{"formula": "glassy Zr₂Al₂O₇", "case": "reaction Al-O + HF → Al-F + H-O of one molecule with one Al-O bond, at one 1.74 Å bond picked for a low transition state, with the attacked Al bonded to 4 O, and the leaving O to 2 Al and 1 Zr at angles of 115° and 129° to the bond", "xc": "r²SCAN+rVV10", "remark": "this method missed its lab check on reaction energies; a learned potential made the glass; other bonds change too; the search is unsure in glasses with a metal; the molecule splits at another bond first; the attacked bond doesn't fully break", "ΔEr with respect to the isolated gas molecule and the empty glass host (exothermic if < 0) [eV]": -0.96}
{"formula": "otherwise hydrogen-terminated Si(001)-2×1 surface", "case": "reaction F* + H* → HF(g) (recombinative desorption) at the two atoms of one dimer (Si-F and Si-H), 2.36 nm² cell", "xc": "r²SCAN+rVV10", "remark": "not checked against measurements", "reaction energy ΔE with the products at infinite separation [eV]": 3.26, "reaction energy (to the adsorbed products, before desorption) [eV]": 2.95, "E_des of the gas-phase product [eV]": 0.31}
{"formula": "OH-terminated amorphous InGaZnO₄ (6.9 OH nm⁻²)", "case": "reaction [C4H9S]* + Hf(NMe2)4 → NMe2* + [C4H9S]Hf(NMe2)3 (Hf(NMe2)4 = tetrakis(dimethylamido)hafnium) at a full inhibitor layer of butanethiol (bound by BuSH + OH* → C4H9S* + H2O; 5.2 per nm²), 1.16 nm² cell", "xc": "optB88-vdW//r²SCAN+rVV10", "remark": "not checked against measurements; one patch of a glass that a learned potential made; the slab has a lower form", "ΔE_rxn (separated reactants → adsorbed products) [eV]": -0.02}
{"formula": "GaN(0001) with a mixed 3:1 OH:H₂O termination, one group on every top Ga atom", "case": "reaction O-H* + SiMe3(NMe2) → O-SiMe3* + HNMe2 (SiMe3(NMe2) = (dimethylamino)trimethylsilane), 1.05 nm² cell", "xc": "rev-vdW-DF2//r²SCAN+rVV10", "remark": "not checked against measurements; the polar slab has an unscreened field; the slab has a lower form", "ΔE_rxn (separated reactants → adsorbed products) [eV]": -0.72, "reaction energy including product desorption, relative to the separated reactants [eV]": -0.44, "E_des of the gaseous product [eV]": 0.28}
{"formula": "methylated a-SiO₂ slab modeling SiOCH, bearing 2.8 Si-CH₃ groups and 1.4 OH groups per nm²", "case": "reaction Ru(tmm)(CO)3 → Ru(tmm)(CO)2* + CO (Ru(tmm)(CO)3 = tricarbonyl(trimethylenemethane)ruthenium) at a full inhibitor layer of pivalic acid (bound by tBuCOOH + OH* → C5H9O2* + H2O; 0.7 per nm²), 1.45 nm² cell", "xc": "HSE06-D3(BJ)//r²SCAN+rVV10", "remark": "not checked against measurements; one patch of a glass that a learned potential made; the slab may have a lower form", "reaction energy including product desorption, relative to the separated reactants [eV]": 1.25}
{"formula": "bare (0001) face of ruthenium", "case": "reaction RuO4 → RuO3* + O* at a full inhibitor layer of CF3COOH (bound by CF3COOH → C2O2F3* + ½ H2; 6.3 per nm²), less one molecule per cell,, 1.57 nm² cell", "xc": "r²SCAN+rVV10", "remark": "not checked against measurements; the inhibitors move aside, over an unknown barrier", "ΔE_rxn (separated reactants → adsorbed products) [eV]": -4.93}
{"formula": "unmodified (1̄11) face of monoclinic-phase ZrO₂", "case": "etch step *ZrBr + HBr(g) → *ZrBr-Br + H (on 1 O) (HBr splitting its H-Br bond; once the site has reacted with 1 HBr), 1.33 nm² cell", "xc": "RPBE//r²SCAN+rVV10", "remark": "not checked against measurements; other bonds change too; the product isn't quite the equation's", "reaction energy with the separated reactants as the zero of energy [eV]": -0.40}
{"formula": "reaction Cu(cod)* + O* → Cu* + cyclo[CH(O)CH2CH2CHCHCH2CH2CH]* on Cu(111)", "case": "cod: 1,5-cyclooctadiene", "xc": "r²SCAN+rVV10//rev-vdW-DF2", "remark": "this method puts whole depositions too far uphill", "ΔE_rxn (species adsorbed separately) [eV]": 1.03}
{"formula": "OH-terminated amorphous Al₂O₃ (7.2 OH nm⁻²)", "case": "reaction O-H* + SiHCl3 → O-SiHCl2* + HCl, 1.11 nm² cell", "xc": "optB88-vdW//r²SCAN+rVV10", "remark": "not checked against measurements; one patch of a glass that a learned potential made; other bonds change too; the slab has a lower form", "ΔE_rxn (separated reactants → adsorbed products) [eV]": -1.48, "reaction energy including product desorption, relative to the separated reactants [eV]": -1.03, "E_des of the gaseous product [eV]": 0.46}
{"formula": "CHCHO* → C₂H₂* + O* on Mo(321)", "xc": "r²SCAN+rVV10//rev-vdW-DF2", "remark": "not checked against measurements", "ΔE_rxn (species adsorbed separately) [eV]": -2.00}
{"formula": "reaction HCHO* → CH2* + O* on Si-terminated ZrSi2(021) (axes c < a < b)", "xc": "rev-vdW-DF2", "remark": "not checked against measurements", "ΔE_rxn (species adsorbed separately) [eV]": -1.44}
{"formula": "the reaction Al(CH3CH(CH2)CH3)(Cp)* → Al(Cp)* + CH3CH(CH2)CH3* on Al-terminated Al3Ti(110)", "xc": "RPBE//rev-vdW-DF2", "remark": "this method puts whole depositions too far uphill", "ΔE_rxn (species adsorbed separately) [eV]": -0.29}
{"formula": "elementary step CH₃NH* → CH₂NH* + H* on the Si-terminated (011) surface of IrSi (axes b < a < c)", "xc": "optB88-vdW//rev-vdW-DF2", "remark": "not checked against measurements", "ΔE_rxn (species adsorbed separately) [eV]": 0.55}
{"formula": "OH-terminated amorphous HfO₂ (6.7 OH nm⁻²)", "case": "reaction Ru(tmm)(CO)3 → Ru(tmm)(CO)2* + CO (Ru(tmm)(CO)3 = tricarbonyl(trimethylenemethane)ruthenium) at a full inhibitor layer of acetylacetone (enol) (bound by Hacac + OH* → C5H7O2* + H2O; 3.3 per nm²), less one molecule per cell,, 1.19 nm² cell", "xc": "ωB97M-V//r²SCAN+rVV10", "remark": "not checked against measurements; one patch of a glass that a learned potential made", "ΔE_rxn (separated reactants → adsorbed products) [eV]": 1.07, "reaction energy including product desorption, relative to the separated reactants [eV]": 0.89}
{"formula": "the reaction Al(Me-amd)Cl2* → AlCl2* + Me-amd* on Al/Rh-terminated RhAl(110)", "case": "Me-amd: N,N'-dimethylacetamidinate", "xc": "optB88-vdW//rev-vdW-DF2", "remark": "this method puts whole depositions too far uphill", "ΔE_rxn (species adsorbed separately) [eV]": 0.25}
{"formula": "dissociation of adsorbed CH₃NCH₂ into CH₃NCH* and H* on Si-terminated C54 TiSi₂(111)", "xc": "r²SCAN+rVV10//rev-vdW-DF2", "remark": "not checked against measurements", "ΔE_rxn (species adsorbed separately) [eV]": 0.23}
{"formula": "the reaction CH2CH* → CH2C* + H* on Co/Si-terminated CoSi2(110)", "xc": "optB88-vdW//rev-vdW-DF2", "remark": "not checked against measurements", "ΔE_rxn (species adsorbed separately) [eV]": 0.64}
{"formula": "CH₃C(CH₂)N* → CH₂C(CH₂)N* + H* on the Si-terminated NiSi₂(111) surface", "xc": "RPBE//rev-vdW-DF2", "remark": "not checked against measurements", "ΔE_rxn (species adsorbed separately) [eV]": 0.03}
{"formula": "reaction SiHN(C(CH3)(NCH3))(CH3)* → Me-amd* + SiH* on Sc/Si-terminated ScSi(010) (axes c < a < b)", "case": "Me-amd: N,N'-dimethylacetamidinate", "xc": "RPBE//rev-vdW-DF2", "remark": "not checked against measurements; the program warned about an electronic state", "ΔE_rxn (species adsorbed separately) [eV]": -1.35}
{"formula": "amorphous WO₃ with 4.1 OH/nm² (model of the native oxide on W)", "case": "reaction Hf(OtBu)4 → Hf(OtBu)3* + OtBu* (Hf(OtBu)4 = tetrakis(tert-butoxo)hafnium), 1.46 nm² cell", "xc": "rev-vdW-DF2//r²SCAN+rVV10", "remark": "not checked against measurements; one patch of a glass that a learned potential made", "ΔE_rxn (separated reactants → adsorbed products) [eV]": -1.32}
{"formula": "surface reaction Ir(CH₂CHCH₂)₃(ads) + O(ads) → Ir(CH₂CHCH₂)₂(CH₂CHCH)(ads) + OH(ads) on Ir(211)", "xc": "rev-vdW-DF2", "remark": "this method puts whole depositions too far uphill", "ΔE_rxn (species adsorbed separately) [eV]": -0.52}
{"formula": "the reaction CH3C(CH3)NCCH* → CH3C(CH2)NCCH* + H* on Co/Si-terminated CoSi(100)", "xc": "rev-vdW-DF2", "remark": "not checked against measurements", "ΔE_rxn (species adsorbed separately) [eV]": -0.05}
{"formula": "CH₂NH* → CH₂* + NH* on Al-terminated Al₃Ta(110)", "xc": "r²SCAN+rVV10//rev-vdW-DF2", "remark": "not checked against measurements", "ΔE_rxn (species adsorbed separately) [eV]": -0.95}
{"formula": "otherwise clean 1 ML Ge/Si(001)-(2×1)", "case": "reaction SiHCl* → Si* + HCl(g) (elimination from an adsorbed fragment; the group's Cl leaves with one of its own H atoms) bridging the two atoms of one dimer (Ge and Ge), 2.36 nm² cell", "xc": "HSE06-D3(BJ)//r²SCAN+rVV10", "remark": "not checked against measurements", "reaction energy with products at infinite separation [eV]": 2.27, "energy change of reaction up to the adsorbed products [eV]": 1.89, "desorption energy of the gas-phase product [eV]": 0.38}
{"formula": "bare (111) face of platinum", "case": "reaction HfCp2Me2 → Hf(C5H5)2Me* + Me* (HfCp2Me2 = bis(cyclopentadienyl)dimethylhafnium), 1.07 nm² cell", "xc": "RPBE//r²SCAN+rVV10", "remark": "not checked against measurements; its electronic state is in doubt", "ΔE_rxn (separated reactants → adsorbed products) [eV]": -0.05}
{"formula": "otherwise H-terminated 4H-SiC(0001̄)", "case": "reaction CH3* + H* → CH2* + H2(g) (elimination from an adsorbed fragment; the group's H leaves with the other site's H) at two neighbouring top atoms (C-CH3 and C-H), 0.98 nm² cell", "xc": "r²SCAN+rVV10", "remark": "not checked against measurements", "reaction energy ΔE with the products at infinite separation [eV]": 3.95, "reaction energy (to the adsorbed products, before desorption) [eV]": 3.88, "E_des of the gas-phase product [eV]": 0.07}
{"formula": "the reaction NH2* → NH* + H* on Al/Co-terminated CoAl(110)", "xc": "optB88-vdW//rev-vdW-DF2", "remark": "not checked against measurements", "ΔE_rxn (species adsorbed separately) [eV]": -0.57}
{"formula": "otherwise clean Ge(001)-2×1, strained by −1.5% in its plane", "case": "reaction SiH2* → SiH* + H* (decomposition of an adsorbed fragment; the group's H moves to a surface Ge atom that is bonded to its site) bridging neighbouring atoms of two dimers in one row (Ge and Ge), 2.48 nm² cell", "xc": "HSE06-D3(BJ)//r²SCAN+rVV10", "remark": "not checked against measurements", "reaction energy [eV]": 0.47, "ΔEr (product at best site found) [eV]": -0.19}
{"formula": "bare (110) face of tungsten", "case": "reaction [C4H10O3P]H* + HfCp(NMe2)3 → [C4H10O3P]Hf(C5H5)(NMe2)2* + HNMe2 (HfCp(NMe2)3 = (cyclopentadienyl)tris(dimethylamido)hafnium) at a full inhibitor layer of butylphosphonic acid (bound by BuPO3H2 → PC4H10O3* + ½ H2; 5.4 per nm²), less one molecule per cell,, 1.48 nm² cell", "xc": "rev-vdW-DF2//r²SCAN+rVV10", "remark": "not checked against measurements; a product has no bond to the surface, and might desorb; the reference layer relaxed to a lower form", "ΔE_rxn (separated reactants → adsorbed products) [eV]": 0.51}
{"formula": "SiBr₂I₂(ads) → SiBrI₂(ads) + Br(ads) on TiSi(210) (Si termination, b < c < a setting)", "xc": "r²SCAN+rVV10//rev-vdW-DF2", "remark": "not checked against measurements; an adsorbate has partly split", "ΔE_rxn (species adsorbed separately) [eV]": -0.93}
{"formula": "Al(CH₃)₃Cl* → Al(CH₃)₃* + Cl* on Al/Sc-terminated Al₃Sc(111)", "xc": "r²SCAN+rVV10//rev-vdW-DF2", "remark": "this method puts whole depositions too far uphill; an adsorbate has partly split", "ΔE_rxn (species adsorbed separately) [eV]": -0.45}
{"formula": "H atom transfer from adsorbed SiHCl to the Si-terminated (112) surface of tetragonal WSi₂, leaving SiCl*", "xc": "RPBE//rev-vdW-DF2", "remark": "not checked against measurements", "ΔE_rxn (species adsorbed separately) [eV]": -0.23}